1. Au₅MgSn in P4/mmm, tetragonal: PET-OMat-S (machine-learned potential) K0 89 GPa
2. As₂STe₂ in P2/m, monoclinic: rev-vdW-DF2 K0 38 GPa
3. Cl₆KNiY in P312, trigonal: PBEsol K0 19 GPa
4. CrMo₂N₄Nb in P-3m1, trigonal: HSE06 K0 342 GPa
5. γ-TiAl in P4/mmm: EAM (force field) K0 70 GPa [measured: TiAl (γ, P4/mmm): bulk modulus 110 GPa (298 K)]
6. antifluorite K₂O: AM05 K0 29 GPa
7. Au₂Cs₃I in P4/mmm, tetragonal: MACE-MPA-0+D3(BJ) (machine-learned potential) K0 14 GPa
8. Cu₂Si₂U in I4/mmm, tetragonal: PET-OMat-S (machine-learned potential) K0 121 GPa
9. ordered Hg₀.₇₅Zn₀.₂₅S₀.₂₅Te₀.₇₅ in R3m, rhombohedral: Stillinger-Weber (force field) K0 49 GPa
10. In₂MgN₄Si in I-42m, tetragonal: r2SCAN K0 161 GPa
11. Ni₄O₈Sr in R-3m, rhombohedral: CHGNet 0.3.0 (machine-learned potential) K0 48 GPa
12. Nb2Co3 in I4/mmm: PET-OMat-S (machine-learned potential) K0 180 GPa